Crystal & System & Theory & Remark & Result \\
\hline
the reaction MoO2Cl2* + SiH3* → MoO2Cl* + SiH3Cl* on Si-terminated hexagonal MoSi2(10-11) & - & harmonic transition-state theory on r2SCAN+rVV10//rev-vdW-DF2 & the same calculation in rev-vdW-DF2 missed its lab check on barriers; further bonds break past the saddle & base-10 logarithm of the per-site forward rate constant in s⁻¹ at 200 °C and unit coverages -0.8; base-10 logarithm of the per-site forward rate constant in s⁻¹ at 300 °C and unit coverages 1.5; base-10 logarithm of the per-site forward rate constant in s⁻¹ at 400 °C and unit coverages 3.2; log10 of the backward rate constant in site⁻¹ s⁻¹ at 300 °C and unit coverages 6.6 \\
conversion of surface-bound Zn(C2H5)2 and MoO2F2 into surface-bound Zn(C2H5)2F and MoO2F on Mo(110) & - & harmonic transition-state theory on rev-vdW-DF2 & this method missed its lab check on barriers; a lower path, on which other bonds change too, may exist; only an estimate, as no saddle converged & base-10 logarithm of the per-site forward rate constant in s⁻¹ at 200 °C and unit coverages 6.8; base-10 logarithm of the per-site forward rate constant in s⁻¹ at 300 °C and unit coverages 8.0; base-10 logarithm of the per-site forward rate constant in s⁻¹ at 400 °C and unit coverages 8.9 \\
reaction Ru(cyclo[CH2CHCHCHCHCH])* → Ru* + cyclo[CH2CHCHCHCHCH]* on Ru(0001) precovered with 9.8 O per nm² & simulation cell of 1.02 nm² in the surface plane & harmonic transition-state theory on RPBE//rev-vdW-DF2 & the barrier may be too high, as the path starts above the reactants' lowest state; the layer rearranges into a higher form than its reference, and a lower one may exist; DFT didn't follow the whole path & log10 of the forward rate coefficient in s⁻¹ at 200 °C -27.2; log10 of the forward rate coefficient in s⁻¹ at 300 °C -20.5; log10 of the forward rate coefficient in s⁻¹ at 400 °C -15.8 \\
transfer of a single chlorine atom from adsorbed Al(N(CH3)2)Cl2 to the aluminum-terminated Al3Ta(110) surface leaving adsorbed Al(N(CH3)2)Cl & - & harmonic transition-state theory on optB88-vdW//rev-vdW-DF2 & the same calculation in rev-vdW-DF2 missed its lab check on barriers & log10 of the forward rate coefficient in s⁻¹ at 200 °C 7.9; log10 of the forward rate coefficient in s⁻¹ at 300 °C 8.8; log10 of the forward rate coefficient in s⁻¹ at 400 °C 9.4; log10 of the backward rate constant in site⁻¹ s⁻¹ at 300 °C and unit coverages 12.7; reactive sticking coefficient at 300 °C (log10) 0.0 \\
reaction AlH(N(CH3)3)* → AlH* + N(CH3)3* on Al-terminated γ-TiAl(110) & - & harmonic transition-state theory on r2SCAN+rVV10//rev-vdW-DF2 & the same calculation in rev-vdW-DF2 missed its lab check on barriers; the slab's lower magnetic state isn't used & log10 of the forward rate coefficient in s⁻¹ at 200 °C 8.4; log10 of the forward rate coefficient in s⁻¹ at 300 °C 9.3; log10 of the forward rate coefficient in s⁻¹ at 400 °C 10.0; log10 of the backward rate constant in site⁻¹ s⁻¹ at 300 °C and unit coverages 6.9 \\
C2H4* dissociation to 2 CH2* on the Si termination of Mo3Si(110) & - & harmonic transition-state theory on RPBE//rev-vdW-DF2 & - & log10 of the forward rate coefficient in s⁻¹ at 200 °C 2.5; log10 of the forward rate coefficient in s⁻¹ at 300 °C 4.3; log10 of the forward rate coefficient in s⁻¹ at 400 °C 5.6; log10 of the backward rate constant in site⁻¹ s⁻¹ at 300 °C and unit coverages 6.3; reactive sticking coefficient at 300 °C (log10) -11.5 \\
dissociation of adsorbed SiF4 into SiF3* and F* on Si-terminated CoSi2(111) & - & harmonic transition-state theory on r2SCAN+rVV10//rev-vdW-DF2 & the same calculation in rev-vdW-DF2 missed its lab check on barriers & log10 of the forward rate coefficient in s⁻¹ at 200 °C 0.6; log10 of the forward rate coefficient in s⁻¹ at 300 °C 2.6; log10 of the forward rate coefficient in s⁻¹ at 400 °C 4.0; log10 of the backward rate constant in site⁻¹ s⁻¹ at 300 °C and unit coverages -1.8; reactive sticking coefficient at 300 °C (log10) -10.3 \\
reaction TiCpCl3* + SiI3* → TiCpCl2* + SiClI3* on Si-terminated C54-TiSi2(111) & - & harmonic transition-state theory on r2SCAN+rVV10//rev-vdW-DF2 & the same calculation in rev-vdW-DF2 missed its lab check on barriers; DFT didn't follow the whole path; further bonds break past the saddle & base-10 logarithm of the per-site forward rate constant in s⁻¹ at 200 °C and unit coverages 2.6; base-10 logarithm of the per-site forward rate constant in s⁻¹ at 300 °C and unit coverages 4.2; base-10 logarithm of the per-site forward rate constant in s⁻¹ at 400 °C and unit coverages 5.3; log10 of the backward rate constant in site⁻¹ s⁻¹ at 300 °C and unit coverages 10.2 \\